Calculated properties

Calculations on Hg2SnGeP4 (I-4) with hybrid DFT (HSE06) yield a unit-cell edge length a of 5.812 Å, a unit-cell edge length c of 11.28 Å, a density of 6.241 g/cm^3, a mean NN distance of 2.420 Å and an average distance d_avg from Hg to the 4 nearest atoms of 2.560 Å. Calculations on tetragonal PtS with DFT (r2SCAN) yield a unit-cell edge length a of 3.496 Å, a unit-cell edge length c of 6.112 Å, a density of 10.10 g/cm^3, a mean NN distance of 2.322 Å, a shortest Pt nearest-neighbour distance of 2.322 Å and a d_max from Pt to its first coordination shell of 2.322 Å. In experiments on PtS (P42/mmc), a = 3.47, c = 6.1 Å (cooperite) and the density is 10.254 g/cm³ (cooperite, X-ray). With DFT (r2SCAN), we obtain for Co2AlSi2 (P-3m1) (biaxially strained by +3% in the (0001) plane) a unit-cell edge length a of 4.010 Å, a unit-cell edge length c of 4.523 Å, a density of 5.298 g/cm^3, a mean NN distance of 2.272 Å, a shortest Al nearest-neighbour distance of 2.423 Å and a d_max from Al to its first coordination shell of 2.423 Å. Calculations on Mg4NiRh (Cmmm) with DFT (r2SCAN) yield a unit-cell edge length a of 4.356 Å, a b lattice parameter of 10.61 Å, a unit-cell edge length c of 4.354 Å, a density of 4.271 g/cm^3, a mean NN distance of 2.642 Å and a shortest Rh nearest-neighbour distance of 2.639 Å.